DFT results

Q: What does r2SCAN+rVV10//rev-vdW-DF2 give for the reaction Ru(cymene)(chd)* → Ru(chd)* + cymene* on Ru(0001) precovered with 5.0 H per nm² (1.59 nm² cell, chd: 1,3-cyclohexadiene, cymene: p-cymene) (remark: the same calculation in rev-vdW-DF2 missed its lab check on clean surfaces' barriers; the search may have missed a lower arrangement of the layer; the clean surface's value is doubtful; DFT didn't follow the whole path)?
A: The transition-state destabilisation relative to the clean surface, both energies referenced to the gas (positive = less stable) is 0.13 eV.

Task: estimate the r2SCAN+rVV10//rev-vdW-DF2 result for the reaction Rh(acac)(cod)* → Rh(cyclo[CH2CH2CHCHCH2CHCHCH])(acac)* + H* on Rh(211) precovered with 5.6 CH3 per nm² (1.78 nm² cell, acac: acetylacetonate, cod: 1,5-cyclooctadiene) (remark: the same calculation in rev-vdW-DF2 missed its lab check on clean surfaces' barriers; the clean surface was searched harder than the layer; the slab's lower magnetic state isn't used; it binds differently on the clean surface).
Answer: transition-state destabilisation relative to the clean surface, both energies referenced to the gas (positive = less stable) 3.32 eV

Task: estimate the r2SCAN+rVV10//rev-vdW-DF2 result for the reaction MoO2(acac)2* → MoO2(CH3C(O)CHC(CH2)O)(acac)* + H* on Mo(321) precovered with 7.8 H per nm² (1.67 nm² cell, acac: acetylacetonate) (remark: the same calculation in rev-vdW-DF2 missed its lab check on clean surfaces' barriers; the barrier may be far too high, as the path may not begin at the reactant's lowest pose; the clean surface was searched harder than the layer; further bonds break past the saddle).
Answer: transition-state destabilisation relative to the clean surface, both energies referenced to the gas (positive = less stable) 1.27 eV

Q: What does r2SCAN+rVV10//rev-vdW-DF2 give for the surface reaction SiHCl3* → SiCl3* + H* over PtSi(011), Si-terminated, axes b < a < c, with a preadsorbed Si density of 15.8 per nm² (in-plane cell area 1.58 nm²) (remark: the same calculation in rev-vdW-DF2 missed its lab check on clean surfaces' barriers; the saddle has no imaginary mode on a rigid slab; the search may have missed a lower arrangement of the layer; the clean surface was searched harder than the layer; it binds differently on the clean surface)?
A: The transition-state destabilisation relative to the clean surface, both energies referenced to the gas (positive = less stable) is 0.35 eV.

Q: What does r2SCAN+rVV10//rev-vdW-DF2 give for the reaction Ir(CH2CHCHCH2)(Cp)* → Ir(Cp)* + CH2CHCHCH2* on Ir(111) precovered with 1.9 (Cp) per nm² (in-plane cell area 1.61 nm²) (remark: the same calculation in rev-vdW-DF2 missed its lab check on clean surfaces' barriers; the layer has a lower arrangement that the search missed; DFT didn't follow the whole path; it binds differently on the clean surface; the clean surface's value is doubtful)?
A: The transition-state destabilisation relative to the clean surface, both energies referenced to the gas (positive = less stable) is 1.17 eV.